Within PBEsol, interstitial O (Oᵢ) in PtAl₂ (platinum dialuminide) [Fm-3m, #225] (having pushed one Pt off its site) (remark: not checked against measurements; a lower pair with a displaced host atom isn't counted) is found to have a formation energy above that of the most favorable O site, at the Pt-rich extreme where the formation energy of a native defect falls to zero of 0.00 eV, a formation energy above that of the most favorable O site, at the Al-rich extreme where the formation energy of a native defect falls to zero of 0.84 eV and an E_f − E_f,min for O sites at mid-range chemical potentials of 0.24 eV. Within r2SCAN, the O–vacancy complex (Oᵢ–V_{Al}) in AuAl₂ (purple plague) [Fm-3m, #225] (remark: not checked against measurements; a lower pair with a displaced host atom isn't counted; a host atom left its site as it relaxed; only metastable, as the same atoms are lower as a pair) is found to have a formation energy above that of the most favorable O site, at the Au-rich extreme where the formation energy of a native defect falls to zero of 1.21 eV, a formation energy above that of the most favorable O site, at the Al-rich extreme where the formation energy of a native defect falls to zero of 2.80 eV and an E_f − E_f,min for O sites at mid-range chemical potentials of 1.68 eV. The O–vacancy complex (Oᵢ–V_{Al}) in Al₆Re [Cmcm, #63] (vacancy on the 8f Al site) was studied in PBEsol (remark: not checked against measurements; only metastable, as the same atoms are lower as a pair), where its formation energy above that of the most favorable O site, at the Al-rich extreme where the formation energy of a native defect falls to zero equals 1.67 eV, its formation energy above that of the most favorable O site, at the Re-rich extreme where the formation energy of a native defect falls to zero equals 1.24 eV and its E_f − E_f,min for O sites at mid-range chemical potentials equals 1.46 eV. Off-center O on Ru's site in Ru [P63/mmc] was studied in RPBE (remark: not checked against measurements), where its formation energy relative to the most stable O site equals 0.19 eV.